r2SCAN+rVV10 predicts that the reaction [I]* + HfCl4 → Cl* + [I]HfCl3* at a full inhibitor layer of iodoethane (bound by EtI → C2H4* + I* + ½ H2; 2.7 per nm²), less one molecule per cell, on bare W(110) slab (1.48 nm² cell) (remark: the reference layer relaxed to a lower form) has a partial charge of the reacting W atom at the transition state from Bader analysis of -0.32 e, a partial charge of the reacting I atom at the transition state from Bader analysis of -0.41 e, a partial charge of the reacting Hf atom at the transition state from Bader analysis of 2.05 e and a partial charge of the reacting Cl atom at the transition state from Bader analysis of -0.68 e.